PBEsol+D3(BJ) gives Mg6La4AgAu (Fmm2) (remark: doubtful: it includes the strain energy of another functional's geometry) a formation energy of -0.2 eV/atom.
DFT (PBEsol) predicts that Ba2HgCu (R3m) has a formation energy of -0.2 eV/atom.
SCAN gives TaMnFeSn (F-43m) a formation energy of 0.0 eV/atom.
DFT (PBEsol) gives CdTe5 (P2/m) a formation energy of -0.1 eV/atom.
SCAN predicts that Rb2TaMnF6 (Fm-3m) has a formation energy of -2.6 eV/atom.
PET-OMat-S (machine-learned potential) predicts that TaVN2 (P-6) has a formation energy of -1.1 eV/atom.
PET-OMat-S (machine-learned potential) gives CuNb5 (Cmmm) a formation energy of 0.1 eV/atom.
MS0 predicts that GaAsTe2 (R-3m) has a formation energy of -0.1 eV/atom.